DFT results

Formula	Symmetry	Theory	Bulk modulus [GPa]
Ca2AsBr	#166	r²SCAN+rVV10	37
BiCa2Br	#166	r²SCAN+rVV10	28
Cu2SrGe2	#139	r²SCAN	80